According to PBE0@PBE, a (0 1 0) slab of CdZnF₄ (#65) (14.0-Å-thick slab) has a calculated E_gap of 5.98 eV.